Simulation summary

GGA-PBEsol predicts that In₃Ga₂AlP₆ (C222, #21) has a formation energy of -0.3 eV per atom.
MACE-MPA-0 (machine-learned potential) predicts that CuAl₆ (C2/m, #12) has a formation energy of 0.0 eV per atom.
HSE predicts that BaBiS₃ (Imma, #74) has a formation energy of -0.9 eV per atom.
PET-OMat-S (machine-learned potential) predicts that Zr2WSi6 (C222) has a formation energy of -0.4 eV per atom.
r²SCAN gives LaYTa₂O₈ (C2, #5) a formation energy of -3.5 eV per atom.
r²SCAN+D4 predicts that SrCu₂S₂ (I4/mmm, #139) (remark: doubtful: it includes the strain energy of another functional's geometry) has a formation energy of -1.1 eV per atom.
BEEF-vdW predicts that Ba₂N₂Br (C2/c, #15) has a formation energy of -1.2 eV per atom.
rev-vdW-DF2 gives Cu₂ZnPd (Fm3̄m, #225) a formation energy of -0.2 eV per atom.